compound & symmetry & system & method & result \\
\hline
K-Mg-Bi compound KMgBi & P4/nmm & T = 300 K & r²SCAN+rVV10 & median vg of heat-carrying phonons along the κ_max direction 1.2 km s⁻¹; median lifetime of heat-carrying phonons along the direction of highest thermal conductivity 21 ps \\
La3SnO6 & Cmc21 & electrons & HSE06 + spin-orbit coupling & Seebeck coefficient at 600 K and a carrier concentration of 1e+18 cm⁻³ 1 μV/K; Seebeck coefficient at 600 K and a carrier concentration of 1e+19 cm⁻³ 0 μV/K; Seebeck coefficient at 600 K and a carrier concentration of 1e+20 cm⁻³ -4 μV/K; Seebeck coefficient at 600 K and a carrier concentration of 1e+21 cm⁻³ 5 μV/K \\
AgIn3Sb2Te2 & P-4m2 & - & r²SCAN+rVV10 & E_hull 12 meV/atom; energy of cohesion 2.97 eV/atom; mass per unit volume 5.79 g/cm³; energy of formation including the spin-orbit interaction -0.256 eV/atom \\
Ba3Y2Cu2PtO10 & C2/m & T = 600 K & r2SCAN meta-GGA & upper cut-off frequency enclosing 50% of the integrated spectral thermal conductivity κ(ω) 54 cm⁻¹; upper cut-off frequency enclosing 90% of the integrated spectral thermal conductivity κ(ω) 267 cm⁻¹ \\